Computed values

amorphous SiO₂/largely crystalline HfO₂ with a mixed oxide layer of 75% Sn and 25% C was studied in r2SCAN with HSE06's opening (remark: a learned potential made the glass), where its computed slab bandgap equals 3.706 eV.

Within r2SCAN with HSE06's opening, amorphous SiO₂/largely crystalline HfO₂ with a mixed oxide layer of 75% La and 25% Li (remark: a learned potential made the glass) is found to have a computed slab bandgap of 5.020 eV.

Within r2SCAN with HSE06's opening, amorphous SiO₂/largely crystalline HfO₂ with a mixed oxide layer of 75% Ge and 25% Pr (remark: a learned potential made the glass; 4f levels left out) is found to have a computed slab bandgap of 4.865 eV.

amorphous SiO2/largely crystalline HfO2 with an oxide layer of 50% Pr and 50% Zr was studied in r2SCAN with HSE06's opening (remark: a learned potential made the glass; 4f levels left out), where its computed slab bandgap equals 5.071 eV.

Within r2SCAN with HSE06's opening, amorphous SiO₂/largely crystalline HfO₂ with a mixed oxide layer of 50% Cs and 50% Nb (remark: a learned potential made the glass) is found to have a computed slab bandgap of 4.120 eV.

Within r2SCAN with HSE06's opening, amorphous SiO₂/largely crystalline HfO₂ with a mixed oxide layer of 75% V and 25% Mg (remark: a learned potential made the glass) is found to have a computed slab bandgap of 2.963 eV.

Within r2SCAN with HSE06's opening, amorphous SiO2/largely crystalline HfO2 with an oxide layer of 50% Dy and 50% Pr (remark: a learned potential made the glass; 4f levels left out) is found to have a computed slab bandgap of 4.974 eV.

amorphous SiO₂/largely crystalline HfO₂ with a mixed oxide layer of 50% Mg and 50% Nb was studied in r2SCAN with HSE06's opening (remark: a learned potential made the glass), where its computed slab bandgap equals 4.144 eV.

Within r2SCAN with HSE06's opening, amorphous SiO₂/largely crystalline HfO₂ with a mixed oxide layer of 75% Ti and 25% Y (remark: a learned potential made the glass) is found to have a computed slab bandgap of 4.298 eV.

amorphous SiO₂/largely crystalline HfO₂ with a mixed oxide layer of 50% Ag and 50% Mg was studied in r2SCAN with HSE06's opening (remark: a learned potential made the glass), where its computed slab bandgap equals 3.685 eV.

Within r2SCAN with HSE06's opening, amorphous SiO2/largely crystalline HfO2 with an oxide layer of 75% Li and 25% Pb (remark: a learned potential made the glass) is found to have a computed slab bandgap of 4.590 eV.

amorphous SiO₂/largely crystalline HfO₂ with a mixed oxide layer of 50% Nb and 50% Tm was studied in r2SCAN with HSE06's opening (remark: a learned potential made the glass; 4f levels left out), where its computed slab bandgap equals 4.283 eV.

amorphous SiO₂/largely crystalline HfO₂ with a mixed oxide layer of 50% Gd and 50% Ge was studied in r2SCAN with HSE06's opening (remark: a learned potential made the glass; 4f levels left out), where its computed slab bandgap equals 4.939 eV.

amorphous SiO₂/largely crystalline HfO₂ with a mixed oxide layer of 75% Ga and 25% Sn was studied in r2SCAN with HSE06's opening (remark: a learned potential made the glass), where its computed slab bandgap equals 4.174 eV.

Within r2SCAN with HSE06's opening, amorphous SiO₂/largely crystalline HfO₂ with a mixed oxide layer of 75% Ba and 25% Sc (remark: a learned potential made the glass) is found to have a computed slab bandgap of 4.739 eV.

amorphous SiO₂/largely crystalline HfO₂ with a mixed oxide layer of 75% Sn and 25% Li was studied in r2SCAN with HSE06's opening (remark: a learned potential made the glass), where its computed slab bandgap equals 3.790 eV.

amorphous SiO₂/largely crystalline HfO₂ with a mixed oxide layer of 75% Sc and 25% Sm was studied in r2SCAN with HSE06's opening (remark: a learned potential made the glass; 4f levels left out), where its computed slab bandgap equals 5.097 eV.

Within r2SCAN with HSE06's opening, amorphous SiO₂/largely crystalline HfO₂ with a mixed oxide layer of 75% Pr and 25% Sr (remark: a learned potential made the glass; 4f levels left out) is found to have a computed slab bandgap of 4.838 eV.

Within r2SCAN with HSE06's opening, amorphous SiO₂/largely crystalline HfO₂ with a mixed oxide layer of 75% Ti and 25% Lu (remark: a learned potential made the glass) is found to have a computed slab bandgap of 4.259 eV.

amorphous SiO2/largely crystalline HfO2 with an oxide layer of 75% Li and 25% V was studied in r2SCAN with HSE06's opening (remark: a learned potential made the glass), where its computed slab bandgap equals 3.467 eV.

amorphous SiO₂/largely crystalline HfO₂ with a mixed oxide layer of 50% Nb and 50% Ti was studied in r2SCAN with HSE06's opening (remark: a learned potential made the glass), where its computed slab bandgap equals 4.186 eV.

amorphous SiO₂/largely crystalline HfO₂ with a mixed oxide layer of 75% Ce and 25% Sc was studied in r2SCAN with HSE06's opening (remark: a learned potential made the glass), where its computed slab bandgap equals 2.697 eV.

amorphous SiO2/largely crystalline HfO2 with an oxide layer of 75% Mg and 25% Sc was studied in r2SCAN with HSE06's opening (remark: a learned potential made the glass), where its computed slab bandgap equals 4.913 eV.

Within r2SCAN with HSE06's opening, amorphous SiO2/largely crystalline HfO2 with an oxide layer of 75% Sn and 25% Mo (remark: a learned potential made the glass) is found to have a computed slab bandgap of 3.297 eV.

a-SiO₂/largely crystalline HfO₂ with a dipole layer of mixed oxide, 50% Rb plus 50% Sr, dosed at 10.9×10¹⁴ cations cm⁻² was studied in r2SCAN with HSE06's opening (remark: a learned potential made the glass; this method failed its lab check), where its computed slab bandgap equals 3.769 eV.

Within r2SCAN with HSE06's opening, amorphous SiO2/largely crystalline HfO2 with an oxide layer of 75% Be and 25% Y (remark: a learned potential made the glass) is found to have a computed slab bandgap of 5.021 eV.

a-SiO₂/largely crystalline HfO₂ with a dipole layer of mixed oxide, 50% P plus 50% Yb, dosed at 3.6×10¹⁴ cations cm⁻² was studied in r2SCAN with HSE06's opening (remark: a learned potential made the glass; this method failed its lab check; 4f levels left out), where its computed slab bandgap equals 4.908 eV.

Within r2SCAN with HSE06's opening, amorphous SiO₂/largely crystalline HfO₂ with a mixed oxide layer of 50% La and 50% Pr (remark: a learned potential made the glass; 4f levels left out) is found to have a computed slab bandgap of 4.940 eV.

Within r2SCAN with HSE06's opening, amorphous SiO2/largely crystalline HfO2 with an oxide layer of 50% Ba and 50% Mg, at 10.9×10¹⁴ cations/cm² (remark: a learned potential made the glass; this method failed its lab check) is found to have a computed slab bandgap of 4.540 eV.

amorphous SiO₂/largely crystalline HfO₂ with a mixed oxide layer of 75% La and 25% B was studied in r2SCAN with HSE06's opening (remark: a learned potential made the glass), where its computed slab bandgap equals 5.064 eV.

amorphous SiO2/largely crystalline HfO2 with an oxide layer of Pr was studied in r2SCAN with HSE06's opening (remark: a learned potential made the glass; 4f levels left out), where its computed slab bandgap equals 4.913 eV.

amorphous SiO2/largely crystalline HfO2 with an oxide layer of 50% V and 50% Zr was studied in r2SCAN with HSE06's opening (remark: a learned potential made the glass), where its computed slab bandgap equals 3.141 eV.